First-principles data

BaCo2Ge2(100) (space group I4/mmm, tetragonal), 5.9 Å thick layer | r2SCAN | density of states within about 0.2 eV of the Fermi level 0.613 states/eV per atom
Ta10Nb3(010) (space group P-1, triclinic), 5.4 Å thick layer | HSE06 | density of states within about 0.2 eV of the Fermi level 1.126 states/eV per atom
La3Rh2In3 (space group C2/m), (010) surface, 9.6 Å film | HSE06 | density of states within about 0.2 eV of the Fermi level 0.637 states/eV per atom
Ba2NiO4(001) (space group I4/mmm, tetragonal), 19.3 Å thick layer | WC | density of states within about 0.2 eV of the Fermi level 1.095 states/eV per atom
Zr4TiN5 (space group I4/m) | r2SCAN | density of states within about 0.2 eV of the Fermi level 0.390 states/eV per atom
CaY2Cu6 (space group P6/mmm), (10-10) surface, 18.8 Å film | AM05 (remark: doubtful) | density of states within about 0.2 eV of the Fermi level 0.610 states/eV per atom
YFeIrSi2(100) (space group I-4m2, tetragonal), 6.0 Å thick layer | PBEsol | density of states within about 0.2 eV of the Fermi level 0.857 states/eV per atom | largest spin moment on one atom 1.881 μB
Pt(110) (space group I4/mmm, tetragonal), 11.9 Å thick layer | OFR2 | density of states within about 0.2 eV of the Fermi level 1.197 states/eV per atom
SrAl, (10-10)-cut slab, ~12 Å thick, outermost Al replaced by Zn | PBEsol | density of states within about 0.2 eV of the Fermi level 0.881 states/eV per atom
Mg2Ni3As(10-10) (space group P63/mmc, hexagonal), 4.3 Å thick layer | r2SCAN | density of states within about 0.2 eV of the Fermi level 0.753 states/eV per atom
Ag4Sn2Se5(10-11) (space group R-3m, rhombohedral), 7.2 Å thick layer | r2SCAN | density of states within about 0.2 eV of the Fermi level 0.534 states/eV per atom
FeIr2Pt, (100)-cut slab, ~8 Å thick, outermost Fe replaced by Mn | LDA | density of states within about 0.2 eV of the Fermi level 1.062 states/eV per atom | spin polarisation near the Fermi level 5.98 % | largest spin moment on one atom 3.849 μB
Fe(0001) (space group R-3m, rhombohedral), 19.3 Å thick layer | BEEF-vdW | density of states within about 0.2 eV of the Fermi level 1.503 states/eV per atom
Ag3CuAl3 (space group I4mm, tetragonal) | HSE06 | density of states within about 0.2 eV of the Fermi level 0.224 states/eV per atom
NiAs-type NbS (space group P63/mmc), (10-10) surface, 8.5 Å film | PBEsol | density of states within about 0.2 eV of the Fermi level 0.599 states/eV per atom
Ag4Cu3(001) (space group C2/m, monoclinic), 7.5 Å thick layer | PBEsol (remark: doubtful) | density of states within about 0.2 eV of the Fermi level 0.338 states/eV per atom